First-principles data

* monoclinic ordered PdGe₀.₅Si₀.₅ (#4), +1.5% biaxial strain in the (100) plane: DFT-PBEsol maximum first-shell bond length around palladium 3.255 Å, lattice strain perpendicular to the (100) planes -1.590 %
* orthorhombic Pd5 Pt3 (#35): DFT-PBEsol maximum first-shell bond length around palladium 2.760 Å
* orthorhombic Au1 Ce4 Cu2 Pd1 (#47), at 3 GPa: DFT-PBE maximum first-shell bond length around palladium 3.158 Å, ΔV/V0 -4.273 %
* orthorhombic Co1 Fe6 Pd1 (#38): DFT-PBEsol maximum first-shell bond length around palladium 2.885 Å